Simulation summary

Task: estimate the r2SCAN result for orthorhombic Li5PS4Cl2 (No. 38).
Answer: average electron effective mass 1.17 m₀

Q: What does r2SCAN give for NbAl5 (P6322) (+1.6% uniaxial strain along [0001])?
A: The V/N is 16.1 A^3/atom.

Q: What does PET-OMat-S (machine-learned potential) give for monoclinic TaSbS5 (No. 6) (pressure: 12 GPa)?
A: The V/N is 20.1 A^3/atom.

Task: estimate the PBEsol result for tetragonal Ba3SnS5 (No. 140).
Answer: m_h* (harmonic average over directions) 0.736 m₀

Q: What does PBE+D3(BJ) give for trigonal ordered ReS1.5Se0.5 (No. 156)?
A: The bulk modulus K is 50 GPa.

Q: What does Stillinger-Weber (force field) give for rhombohedral Cd4SSeTe2 (No. 160) (ε_biax = +3% in the (0001) plane)?
A: The strain energy is 15.54 meV atom⁻¹ and the mean in-plane stress σ_∥ (positive = tensile) is 2.713 GPa.

Q: What does PBEsol+D3 give for tetragonal SnCuO2 (No. 99)?
A: The computed band-gap energy is 0.00 eV.

Task: estimate the RPBE+D3 result for MgHgI4 (P-4m2) (+1.5% biaxial strain in the (001) plane).
Answer: strain energy 1.107 meV atom⁻¹ and mean in-plane stress σ_∥ (positive = tensile) 0.285 GPa